r2SCAN meta-GGA predicts that an isolated Rh impurity in orthorhombic PdSi (remark: it replaces Pd; with a chemical potential of -1.02 eV for the replaced atom) has a dissolution energy from the elemental solute of -1.89 eV.
r²SCAN+rVV10 predicts that Bi₂O₂(TeO₃) [Aem2, no. 39] has a ΔH_f of -1.33 eV per atom.
HSE06 hybrid DFT predicts that a zirconium–vacancy defect pair (ZrLa–VLa) in A-type La₂O₃ has a trap level E_t − E_v (3−/2−) of 5.06 eV and a trap depth E_c − E_t (3−/2−) of 0.25 eV.
r2SCAN meta-GGA gives a (110) slab of Sr₂GaSbO₆ [Fm3̄m, no. 225] (top layer half a plane of O, then Sr₂GaSbO₂, from the bulk band edges) an ionisation energy of 7.10 eV.
r²SCAN+rVV10 with HSE06 band edges predicts that lithium on the magnesium site (LiMg) in BaMg₅Bi₄ [P3̄m1, no. 164] (1b site (0, 0, 0.5), under growth conditions most favorable to the defect) has a ΔH_f (E_F = E_VBM + E_g/2) of 0.14 eV.
r²SCAN with HSE06 band edges gives iron on the calcium site (FeCa) in CaB₄S₇ [Pmn2₁, no. 31] a trap level E_t − E_v (0/+) of 0.50 eV, a trap depth E_c − E_t (0/+) of 3.27 eV, a trap level E_t − E_v (−/0) of 2.47 eV and a trap depth E_c − E_t (−/0) of 1.30 eV.
r2SCAN meta-GGA predicts that migration of the Al_Sc–V_Sc pair in Sc₂O₃ [Ia3̄, no. 206] (bixbyite, 3- charge state) has a 3D migration energy barrier E_m of 2.07 eV and a maximum saddle-point energy of jumps in which the solute moves of 2.01 eV.
r²SCAN+rVV10 predicts that a neutral Te vacancy in TeO2 [C2/c] (Te-rich) has a formation energy before geometry optimization of 9.51 eV and a change in net magnetic moment of 2 μB.
r²SCAN+U predicts that a (001) slab of BaFe₂(PO₄)₂ [P1, no. 1] (top layer half a plane of Ba, then O, P and 3 O, from the bulk band edges) has an ionisation energy of 3.62 eV.
HSE06 hybrid DFT gives an indium–sulfur defect pair (InGa–SO) in β-Ga₂O₃ [C2/m, no. 12] (remark: In_Ga–S_O(+4) may not be converged) a metastable trap level E_t − E_v (3+/4+) of 1.78 eV and a metastable trap depth E_c − E_t (3+/4+) of 2.40 eV.
r2SCAN meta-GGA predicts that FePdTeO₆ [P4₂nm, no. 102] has a magnitude of the Fe spin magnetic moment with spin-orbit coupling of 3.79 μB and a magnitude of the Pd spin magnetic moment with spin-orbit coupling of 0.48 μB.
r2SCAN meta-GGA predicts that a (201̄) slab of Ag₂CrO₂(PO₄) [C2/m, no. 12] (top layer 2 Ag, then O) has a perpendicular relaxation of the outermost silver atoms away from the slab's central plane of -0.76 Å.